{"compound": "wurtzite AlN with 4.17% Mg on the cation sublattice and 4.17% O on the anion sublattice", "system": "stress-free, one quasi-random Al46Mg2N46O2 cell", "method": "DFT-HSE06", "remark": "the same calculation in r2SCAN+rVV10 missed its lab check", "ε∞ (E ⊥ c)": 4.08, "electronic contribution-only relative permittivity ε∞,33, 3 ∥ c": 4.25}